{"formula": "O at the Σ5 (210)[001] symmetric tilt grain boundary in fcc Cu", "case": "one solute atom per 0.86 nm²", "xc": "r²SCAN", "remark": "not checked against measurements", "solute segregation energy at the fracture surface, lowest-energy site of both surfaces, relative to an interstitial site in bulk Cu (negative means attraction to the surface) [eV]": -2.12}